At the r²SCAN on HSE06 geometries level, Ca on Al's site next to Cl on O's site in alpha-Al2O3 (space group R-3c) (charge +2, spin 1, about C1 symmetry, nucleus: Al with 6 O at 1.80 to 2.11 Å, 5.9 Å from the atom with the most spin) (remark: the sign means little, as η is near 1) shows a quadrupole coupling eQVzz/h of ²⁷Al of -6.08 MHz.
At the PBEsol on HSE06 geometries level, Ca on Al's site next to Li on Al's site in wurtzite AlN (space group P63mc) (charge -2, spin 1/2, about Cs symmetry, nucleus: Al with 4 N at 1.88 to 1.91 Å, 3.21 Å from the atom with the most spin) shows a quadrupole coupling eQVzz/h of ²⁷Al of 2.40 MHz and a net spin on the atom (in its Voronoi cell) of -0.001 electrons.